DFT results

compound, space group, functional, theoretical bandgap [eV]
Ca3SnSe4, P4/mmm, HSE03, 0.6